{"formula": "tetragonal Ta5W4Al", "sg": "P4/mmm", "case": "(110) facet, d_slab = 4.6 Å", "xc": "r2SCAN+SOC", "vacuum work function [eV]": 4.8}
{"formula": "monoclinic Pd7Ni5", "sg": "C2/m", "xc": "MACE-MPA-0 (machine-learned potential)", "shear modulus (VRH average) [GPa]": 58.41, "Young's modulus (Voigt–Reuss–Hill average) [GPa]": 157.2, "ν_VRH": 0.345, "polycrystalline longitudinal elastic wave velocity vl [km s⁻¹]": 4.853, "transverse sound velocity vt of the polycrystalline aggregate [km s⁻¹]": 2.358, "Debye temperature (elastic) [K]": 329.9}
{"formula": "tetragonal ZrCoGe", "sg": "P4/nmm", "xc": "LDA", "DOS within ~0.2 eV of EF [states/eV per atom]": 0.927}
{"formula": "tetragonal Ti5Se4", "sg": "I4/m", "case": "substitutional Mg on the Ti site (12-fold site), site fraction 1/15", "xc": "PBEsol", "substitutional energy [eV]": 1.4}
{"formula": "cotunnite-type manganese difluoride", "case": "(001) facet, d_slab = 10.3 Å", "xc": "r2SCAN", "remark": "not the ground state", "magnetic moment per atom [μ_B/atom]": 1.7}
{"formula": "Ba4SrCaO6", "sg": "C2/m", "xc": "PBEsol", "CBM effective mass [mₑ]": 0.50}
{"formula": "rhombohedral Fe2CoNi", "sg": "R3m", "xc": "PBEsol", "average volume per atom [A^3/atom]": 11}
{"formula": "orthorhombic GaAlBAs3", "sg": "Imm2", "xc": "HSE06", "computed lowest direct band-gap energy E_dir [eV]": 1.403}
{"formula": "Hf4NbC5", "sg": "I4/m", "xc": "PET-OMat-S (machine-learned potential)", "bulk elastic modulus [GPa]": 243}
{"formula": "tetragonal Zr4IrGa", "sg": "I422", "case": "neutral vacancy on the Ga sublattice, supercell of 24 atoms", "xc": "PBEsol", "DOS within ~0.4 eV of EF [states/eV per atom]": 1.115}
{"formula": "tetragonal Ni2ZnAl2", "sg": "P4/mbm", "xc": "PBEsol", "elastic modulus C33 [GPa]": 185.0, "elastic modulus C44 [GPa]": 98.81, "ν_VRH": 0.286}
{"formula": "monoclinic Cd2Ge2PBi2As", "sg": "C2", "xc": "AM05", "remark": "doubtful: it includes the strain energy of another functional's geometry", "Cd2Ge2PAs3–Cd2Ge2PBi3 mixing energy (C2 endmembers as reference) [meV per atom]": 33.79}
{"formula": "tetragonal Sc2Zr2BiAs", "sg": "I4mm", "case": "substitutional Sn on the Bi site, site fraction 1/5", "xc": "HSE06", "substitutional energy [eV]": -0.1}
{"formula": "trigonal CaRu2O6", "sg": "P-31m", "xc": "SevenNet-0 (machine-learned potential)", "formation energy [eV atom⁻¹]": -1.4}
{"formula": "InGaSTe", "sg": "R3m", "case": "sheet, 3 layers", "xc": "r2SCAN+D3(BJ)-ATM+SOC", "remark": "doubtful", "ionization energy [eV]": 6.0}
{"formula": "monoclinic LaNiO3", "sg": "C2/c", "case": "(010) facet, d_slab = 8.2 Å", "xc": "PBEsol", "magnetic moment per atom [μ_B/atom]": 0.0}